We ran binary-encounter-Bethe (BEB) theory on Hartree-Fock orbitals with an ωB97M-V threshold on gaseous cyclopentanone (remark: not checked against measurements) and found that its total electron-impact ionization cross section at 10 eV is 0.0752 Å², its total electron-impact ionization cross section at 12 eV is 0.301 Å², its total electron-impact ionization cross section at 15 eV is 1.04 Å², its total electron-impact ionization cross section at 20 eV is 3.44 Å², its total electron-impact ionization cross section at 30 eV is 7.60 Å² and its total electron-impact ionization cross section at 50 eV is 11.4 Å².
When the etch step *WO2F + *F → WO2F2(g) (the W is an adatom, and takes F from the terrace) on W(110) with 3.5×10¹⁴ F/cm² on its terrace (surface unit cell of 1.13 nm²) is calculated with r2SCAN+rVV10 (remark: not checked against measurements; other bonds change too; the saddle may be that of another motion), the activation barrier is 0.31 eV, the reverse barrier (from the adsorbed products) is 0.19 eV and the overall barrier (largest rise from any state to a later one, desorption included) is 4.51 eV.